Calculated properties

Compound, Symmetry, Case, Functional, Remark, Highest phonon wavenumber at q = 0 (without LO–TO splitting) [cm-1]
Ni2YbSi2, No. 139, -0.75% (100) biaxial strain, DFT-r2SCAN, without LO-TO splitting, 389
PbAlMn2, No. 107, with the lattice vectors of Mn2AlGe, DFT-PBEsol, without LO-TO splitting, 483